Computed values

formula; space group; system; functional; result
ramsdellite MnO2; -; -; r2SCAN+U; "vib. free energy (50 K) 83 meV/atom; vib. free energy (100 K) 83 meV/atom; vib. free energy (200 K) 78 meV/atom; vib. free energy (298 K) 68 meV/atom; vib. free energy (600 K) 5 meV/atom; vib. free energy (1000 K) -133 meV/atom"
Y2Si3O3N4; P-421m; -; DFT-r2SCAN; "C11 326 GPa; C12 126 GPa; C13 88.3 GPa; C33 293 GPa; C44 86.7 GPa; C66 128 GPa"
Li2SeO4; R-3; at 600 K; DFT-r2SCAN; "κL along a in a single 100 nm grain 1.6 W/(m·K); grain-interior phonon thermal conductivity parallel to b at 100 nm grain size 1.6 W/(m·K); lattice thermal conductivity κL of an individual 100 nm crystallite along the c axis 2.4 W/(m·K)"
Ni2SiO4; Pnma; at 600 K; r2SCAN+U; "lattice thermal conductivity along the a axis 4.2 W/(m·K); lattice thermal conductivity along the b axis 6.3 W/(m·K); LTC along the c-axis 7.5 W/(m·K)"
Sr2BiAlTe5; Cmc21; -; r2SCAN and r2SCAN+rVV10; static dielectric constant ε0 24.0
Tl3VO4; Imm2; -; DFT-r2SCAN; "C11 66.9 GPa; C12 22.8 GPa; C13 17.3 GPa; C22 47.0 GPa; C23 18.0 GPa; C33 30.7 GPa"
MgHgTe2; Pmn21; -; HSE06 + SOC; "undoped Seebeck coefficient at 600 K -610 uV/K; undoped Seebeck coefficient at 900 K -400 uV/K"
Zn2NF; Pna21; -; DFT-r2SCAN; "spontaneous polarization 5.1 μC/cm²; upper limit of the energy barrier to polarisation reversal 10.0 meV/atom; polar double-well depth (upper bound) 10.0 meV/atom; intrinsic coercive field Ec (upper bound) 29.6 MV/cm; energy of the nonpolar reference structure relative to the polar phase 10.0 meV/atom"